According to vdW-DF-C09, PbHgS2 [Amm2, no. 38] has a bulk elastic modulus of 59 GPa.